Calculated properties

ωB97M-V//r2SCAN+rVV10 predicts that the reaction Al(NMe3)* + 3 F* → Al vacancy + AlF3(NMe3)(g) at a top Al atom (originally bonded to 5 F) on α-AlF3(01-12) at its fivefold site (1.92 nm² cell) (remark: not checked against measurements) has an energy cost of releasing the etch product from the surface into the gas phase of 5.30 eV. r2SCAN on HSE06 geometries predicts that Y_{Hf}-Zr_{Hf} in polar orthorhombic HfO2 [Pca21] (charge 0, spin 1/2, about C1 symmetry, nucleus: Hf with 7 O at 2.02 to 2.22 Å, 2.2 Å from the atom with the most spin) (remark: the electron may be partly the host's own) has a spin density integrated over the atom's Voronoi cell of -0.016 electrons.